## Si in place of Hf at the 180° domain wall on (010) in polar orthorhombic (Pca21) HfO2, with the tetragonal pattern kept and the polar layers in register, at +1% biaxial strain across the polar axis, charge 0, defect at (0, 0, 0) of the non-polar parent's cell, one defect per 53 Å² of wall
LDA on r2SCAN+rVV10 geometries results
remark: not checked against measurements
defect energy offset between the two domains, magnitude: 0.001 eV